## reactant-complex minimum on the gas-phase potential energy surface for the protolysis PtCl2(CO)2 + (CH3)2NNH2 → Pt(CH3N(CH3)NH)Cl(CO)2 + HCl, S = 0
PW6B95-D3(BJ)//ωB97X-D3(BJ) results
remark: not checked against measurements
ΔH(298 K) relative to separated reactants: -34.2 kJ/mol

## Si3H8 adsorbed on silicon-terminated TaSi2(10-12) after deposition of 11.8 at./nm² of silicon, periodic surface cell of 1.53 square nanometres
optB88-vdW//rev-vdW-DF2 results
remark: the same calculation in rev-vdW-DF2 missed its lab check on clean surfaces
binding energy to the surface (negative if bound): -0.77 eV